At the PBEsol level, the (010) surface of MgIn3Sn2 (Cmmm) (7.1 Å film) (remark: doubtful) shows a D(E) averaged from about 0.2 eV below to about 0.2 eV above EF of 0.560 states/eV per atom.

At the r2SCAN level, a (010)-oriented surface of La₆Ru₂Zn (No. 12) (10.5 Å film) shows a D(E) averaged from about 0.2 eV below to about 0.2 eV above EF of 0.946 states/eV per atom.

At the HSE06 level, a (010)-oriented surface of IrSiY (No. 62) (4.2 Å film) shows a D(E) averaged from about 0.2 eV below to about 0.2 eV above EF of 0.488 states/eV per atom.

At the LDA level, the (010) surface of Nb2WRuO8 (Cmmm) (10.3 Å film) shows a D(E) averaged from about 0.2 eV below to about 0.2 eV above EF of 0.590 states/eV per atom.